DFT results

1. SrCaY4O8 (F-43m): DFT (r2SCAN) calculated energy gap 4.58 eV